Computed values

Formula & Space group & Method & Net moment [μB/atom] \\
\hline
B$_3$O$_4$F & Pca2$_1$ & r2SCAN meta-GGA & 0.0 \\
Cu$_2$TlSb$_2$ & I4/mmm & r²SCAN+rVV10 & 0.0 \\
KNiCl3 & P63cm & r²SCAN+U+rVV10 & 0.0 \\
YHfN$_2$F & Pna2$_1$ & r2SCAN meta-GGA & 0.0 \\